{"compound": "gaseous TeCl3⁺", "system": "singlet, cation of: tellurium trichloride", "method": "ωB97X-D3(BJ)", "zero-point energy [eV]": 0.110}
{"compound": "the gas-phase dissociation SnCl2(NH2)2⁻ → SnCl2(NH2) + NH2⁻", "method": "ωB97M-V//ωB97X-D3(BJ)", "remark": "not checked against measurements", "dissociation energy at 0 K [eV]": 3.95}
{"compound": "amorphous SiO2 surface with an OH density of 4.1 nm⁻²", "system": "reaction O-H* + Ru(tmm)(CO)3 → O-Ru(CO)3(tmm·H)* (Ru(tmm)(CO)3 = tricarbonyl(trimethylenemethane)ruthenium) at a full inhibitor layer of (3-aminopropyl)triethoxysilane (bound by APTES + H* → SiC7H18NO2* + C2H6O; 1.4 per nm²), 1.45 nm² periodic slab model", "method": "r2SCAN+rVV10", "remark": "an unconfirmed saddle; one patch of a glass that a learned potential made; the slab has a lower form", "Bader charge of the reacting O atom at the transition state [e]": -1.54, "Bader charge of the reacting H atom at the transition state [e]": 0.22, "Bader charge of the reacting Ru atom at the transition state [e]": 0.97, "Bader charge of the reacting C atom at the transition state [e]": -0.23}
{"compound": "gas-phase reaction PtO2 → PtO + O", "method": "RPBE//PBE0-D3(BJ)", "remark": "not checked against measurements", "reaction enthalpy at 298 K [kJ/mol]": 488.0}
{"compound": "the gas-phase dissociation InMe(acac)⁻ → InMe⁻ + acac", "system": "acac: acetylacetonato", "method": "ωB97M-V//ωB97X-D3(BJ)", "remark": "not checked against measurements", "dissociation energy at 0 K [eV]": 3.83}
{"compound": "exchange equilibrium [SiO2(OH)2]^2- + C6H6O2 <=> [SiO(C6H4O2)(OH)2]^2- + H2O in aqueous medium", "system": "ligand, in any protonation state: catecholate", "method": "PBE0-D3(BJ)/SMD//B3LYP-D4 with no outer waters", "remark": "not checked against measurements, and ωB97M-V/SMD's mean absolute error on binding constants is 8.1 log units", "log10 of the equilibrium constant at 25 °C": 8.8}
{"compound": "amorphous InGaZnO4 (cooled at 270 K/ps)", "system": "O atom (bonded to 2 In, 1 Ga and 1 Zn; to 1 In, 1 Ga and 1 Zn without the defect; 2.97 Å from the defect) at interstitial H (charge -1; as a hydroxyl; nearest metals Ga at 2.4 Å, In at 2.5 Å, Zn at 2.6 Å, In at 2.7 Å and Zn at 2.7 Å)", "method": "LAK on r2SCAN geometries", "remark": "such values missed their lab check; a learned potential made the glass; it may ionize in a larger cell; metals trap two of the electrons, and in HSE06 such forms are almost never as stable as charge +1; includes a lasting rearrangement of the glass; the sign means little, as η is near 1", "quadrupole coupling C_Q of ¹⁷O [MHz]": -4.08}
{"compound": "the reaction Rh(CH2CHCH2)(CO)* → Rh(CH2CHCH2)* + CO* on Si-terminated MnP-type RhSi(011) (axes b < a < c)", "method": "RPBE//rev-vdW-DF2", "remark": "this method puts whole depositions too far uphill", "reaction energy (each species adsorbed separately) [eV]": 0.36}
{"compound": "free-standing single layer of 1T-HfS2 with one adsorbed gold atom", "method": "rev-vdW-DF2", "remark": "a shallow level, mostly set by the cell's size; depends on the cell's size; such values missed their lab check", "transition level above valence band (+1/0) [eV]": 0.98, "transition level below conduction band (+1/0) [eV]": 0.24, "transition level relative to the vacuum level (+1/0) [eV]": -5.54}
{"compound": "amorphous HfO2 surface with an OH density of 6.7 nm⁻²", "system": "reaction O-H* + Hf(MeCp)2Me(OMe) → O-Hf(MeCp)2Me* + MeOH (Hf(MeCp)2Me(OMe) = methoxo(methyl)bis(methylcyclopentadienyl)hafnium) at a full inhibitor layer of aniline (bound by aniline + OH* → C6H6N* + H2O; 4.2 per nm²), 1.19 nm² supercell, gas pressure 10 Pa", "method": "transition-state theory on HSE06-D3(BJ)//r2SCAN+rVV10", "remark": "not checked against measurements; a surface atom is drawn up, over an unknown barrier; from a constrained structure, not a true saddle; one patch of a glass that a learned potential made; with estimated vibrations", "log10 of the rate constant of the reaction from the adsorbed state in s⁻¹ (250 °C)": -26.2}
{"compound": "the gas-phase dissociative ionization e⁻ + ScMe → Sc + CH3⁺ + 2 e⁻", "method": "r2SCAN-D4//ωB97X-D3(BJ)", "remark": "not checked against measurements", "thermochemical threshold energy at 0 K [eV]": 12.61}
{"compound": "solid Zr(C14H25N2)2(NEt2)2 (C14H25N2 has SMILES CC(=NC1CCCCC1)[N-]C1CCCCC1)", "system": "molecular crystal, sp. gr. P21/c, Z(primitive) = 4", "method": "rev-vdW-DF2", "density [g/cm³]": 1.211, "lattice constant along the unique axis [Å]": 34.721}